Task: estimate the r2SCAN meta-GGA result for Pd2Pt8In [C2/m].
Answer: calculated band gap 0.0 eV

Q: What does HSE06 hybrid DFT give for Gd2UN4 [Pbam]?
A: The calculated band gap is 2.4 eV.

Q: What does r2SCAN meta-GGA give for BaPd2GaSb [P4/nmm]?
A: The calculated band gap is 0.0 eV.

Task: estimate the HSE06 hybrid DFT result for Ba2ZnF6 [P21/c].
Answer: calculated band gap 7.8 eV

Q: What does HSE06 hybrid DFT give for NH4OCN [P4/nmm]?
A: The calculated band gap is 6.3 eV.

Q: What does HSE06 hybrid DFT give for K3Pu2O7 [I4/mmm]?
A: The calculated band gap is 0.0 eV.

Q: What does HSE06 hybrid DFT give for C10H8ClN3O4 [P21]?
A: The calculated band gap is 3.6 eV.

Q: What does HSE06 hybrid DFT give for C5H8ClN5O6 [P-1]?
A: The calculated band gap is 3.6 eV.

Q: What does HSE06 hybrid DFT give for Sc2Te [C2/m]?
A: The calculated band gap is 0.0 eV.

Q: What does HSE06 hybrid DFT give for Zn2CrSbO6 [P21/m]?
A: The calculated band gap is 3.2 eV.

Q: What does HSE06 hybrid DFT give for Zn3CrN4 [Pmn21]?
A: The calculated band gap is 2.1 eV.

Task: estimate the r²SCAN+U result for KSr2PuO5 [Immm].
Answer: calculated band gap 2.0 eV

Task: estimate the HSE06 hybrid DFT result for Ba3MgSi2O8 [P-3].
Answer: calculated band gap 6.6 eV

Q: What does GW (G0W0 from r²SCAN) give for ordered Ba0.5Sr0.5ZnOSe [P3m1]?
A: The calculated band gap is 3.6 eV.

Task: estimate the r2SCAN meta-GGA result for Cs2MoO2F4 [Cmc21].
Answer: calculated band gap 4.0 eV

Q: What does HSE06 hybrid DFT give for KPbInF6 [Imma]?
A: The calculated band gap is 5.1 eV.